{"formula": "V₂Cu₂C (vanadium copper carbide)", "sg": "R-3m, #166", "xc": "DFT (r2SCAN)", "DOS near E_F (about ±0.2 eV) [states/eV per atom]": 0.745, "Drude ħω_p (rms average over x, y and z) [eV]": 3.510, "Drude plasma frequency for light polarized in the basal plane [eV]": 3.469, "ω_p ∥ c [eV]": 3.592, "mean ρ_0 × λ over crystal directions [10⁻¹⁶ Ω m²]": 11.40, "in-plane ρ_0 × λ (⊥ c) [10⁻¹⁶ Ω m²]": 11.21}
{"formula": "Ca-Hf-Pt compound CaHf₂Pt₂", "sg": "I4/mmm, #139", "xc": "r2SCAN+SOC", "DOS near E_F (about ±0.2 eV) [states/eV per atom]": 0.481}
{"formula": "Sc-Cu-Ag compound ScCuAg", "sg": "I4mm, #107", "xc": "hybrid DFT (HSE06)", "DOS near E_F (about ±0.2 eV) [states/eV per atom]": 0.326, "mean Fermi speed [10⁵ m/s]": 6.118}
{"formula": "Hf-Li compound HfLi", "sg": "P4/nmm, #129", "xc": "DFT (PBEsol)", "DOS near E_F (about ±0.2 eV) [states/eV per atom]": 0.602, "Drude ħω_p (rms average over x, y and z) [eV]": 3.623, "Drude plasma frequency for light polarized in the basal plane [eV]": 3.758, "ω_p ∥ c [eV]": 3.334, "mean ρ_0 × λ over crystal directions [10⁻¹⁶ Ω m²]": 17.37, "in-plane ρ_0 × λ (⊥ c) [10⁻¹⁶ Ω m²]": 16.83}
{"formula": "Mg-Sc-Rh compound Mg₂Sc₂Rh₃", "sg": "R-3m, #166", "xc": "DFT (r2SCAN)", "DOS near E_F (about ±0.2 eV) [states/eV per atom]": 0.419}
{"formula": "Ni3Sn", "sg": "P63/mmc", "case": "+2.4% uniaxial strain along [1-100], other dimensions held", "xc": "DFT (r2SCAN)", "DOS near E_F (about ±0.2 eV) [states/eV per atom]": 0.603, "strain energy [meV/atom]": 6.352, "uniaxial stress (tension positive) [GPa]": 6.476}
{"formula": "Ca-Ag-Ga compound CaAg₃Ga", "sg": "I4mm, #107", "case": "constrained to the BaAg₃Ga lattice", "xc": "PBEsol+SOC", "DOS near E_F (about ±0.2 eV) [states/eV per atom]": 0.453}
{"formula": "BaZnAuGa2", "sg": "Imm2", "xc": "DFT (PBEsol)", "DOS near E_F (about ±0.2 eV) [states/eV per atom]": 0.472, "Voigt–Reuss–Hill shear modulus [GPa]": 28.91, "E_VRH [GPa]": 75.44, "Drude ħω_p (rms average over x, y and z) [eV]": 4.943, "mean ρ_0 × λ over crystal directions [10⁻¹⁶ Ω m²]": 14.25, "VRH Poisson's ratio": 0.305}
{"formula": "W₃GeSi₂", "sg": "P4/mmm, #123", "xc": "DFT (PBEsol)", "DOS near E_F (about ±0.2 eV) [states/eV per atom]": 0.951, "Drude ħω_p (rms average over x, y and z) [eV]": 6.769, "Drude plasma frequency for light polarized in the basal plane [eV]": 7.277, "ω_p ∥ c [eV]": 5.616, "mean ρ_0 × λ over crystal directions [10⁻¹⁶ Ω m²]": 5.939, "in-plane ρ_0 × λ (⊥ c) [10⁻¹⁶ Ω m²]": 5.223}
{"formula": "Ca-Mg-Al compound Ca₂MgAl₃", "sg": "R-3m, #166", "xc": "AM05", "DOS near E_F (about ±0.2 eV) [states/eV per atom]": 0.560}
{"formula": "Zr₂WSi₆ (zirconium tungsten silicide)", "sg": "C222, #21", "xc": "vdW-DF2", "DOS near E_F (about ±0.2 eV) [states/eV per atom]": 0.254}
{"formula": "rammelsbergite (nickel diarsenide)", "sg": "Pnnm, #58", "xc": "SCAN", "DOS near E_F (about ±0.2 eV) [states/eV per atom]": 0.352}
{"formula": "V-Fe-Co-Ga compound VFeCoGa", "sg": "F-43m, #216", "case": "ε_biax = +0.8% in the (001) plane", "xc": "DFT (PBEsol)", "DOS near E_F (about ±0.2 eV) [states/eV per atom]": 0.807, "mean Fermi speed [10⁵ m/s]": 1.491, "spin polarisation near the Fermi level [%]": 79.81, "highest spin magnetic moment among all atomic sites [μ_B]": 0.559, "strain energy [meV/atom]": 0.581, "⟨σ_∥⟩ (tension positive) [GPa]": 1.137}
{"formula": "Ti2CAs", "sg": "R3m", "xc": "hybrid DFT (HSE06)", "DOS near E_F (about ±0.2 eV) [states/eV per atom]": 0.457, "mean Fermi speed [10⁵ m/s]": 5.017}
{"formula": "Ti-Pt-Pd compound TiPt₆Pd", "sg": "P4/mmm, #123", "case": "ε_biax = -1% in the (001) plane", "xc": "LDA (VWN)+SOC", "DOS near E_F (about ±0.2 eV) [states/eV per atom]": 0.957}
{"formula": "Hf-Pd-Ag compound Hf₂PdAg", "sg": "P4/mmm, #123", "case": "constrained to the Lu₂PdAg lattice", "xc": "LDA+U", "DOS near E_F (about ±0.2 eV) [states/eV per atom]": 1.132}